First-principles data

Calculations on SiMeCl3 adsorbed on bare Mo(110) (coverage 0.89 per nm², intact) with rev-vdW-DF2 (remark: at best metastable, as a reacted form is lower in r2SCAN+rVV10) yield a shortest interfacial Cl-Mo bond, adsorbate Cl to substrate Mo of 2.71 angstrom. Calculations on N substituting for one Ir atom 2.2 Å beneath the stepped Ir(211) surface (structural relaxation displaces nitrogen from the site) with r2SCAN+rVV10 on rescaled rev-vdW-DF2 geometries (remark: the same calculation in rev-vdW-DF2 missed its lab check on pure metals; metastable, as the impurity lies over 1 eV lower away from the site) yield a reaction energy of N-for-Ir substitution by NH3 gas, with 3/2 H2(g) and solid Ir as by-products of 3.97 eV and a ΔE_seg (this site minus the equivalent site at 4.6 Å depth) of -0.76 eV.